Simulation summary

r²SCAN+U, with HSE06's ε∞ predicts that NaBa8Cu3(AsO4)7(SO4) (space group P1) has a static dielectric constant ε0 of 7.2. r2SCAN gives MgBa3O4 (space group No. 167) a static dielectric constant ε0 of 28.8.